Task: estimate the PBE result for CdIn2GeO6 in P-6m2, no. 187 (under 4 GPa pressure).
Answer: lattice constant a 3.509 angstrom, cell length c 12.39 angstrom, volumetric mass density 6.418 g/cc, ⟨dNN⟩ 2.003 angstrom, min. Cd–1NN distance 2.026 angstrom and longest Cd–neighbour distance in the first coordination sphere 2.026 angstrom

Task: estimate the LDA result for cadmium silicon arsenide in P3m1, no. 156 (under 2 GPa pressure).
Answer: lattice constant a 3.964 angstrom, cell length c 6.748 angstrom, volumetric mass density 5.249 g/cc, ⟨dNN⟩ 2.372 angstrom, min. Cd–1NN distance 2.501 angstrom and longest Cd–neighbour distance in the first coordination sphere 2.577 angstrom
When CdSiAs2 (chalcopyrite, I-42d) at ambient pressure is measured, the density is 5.12 g/cm³ (from lattice constants).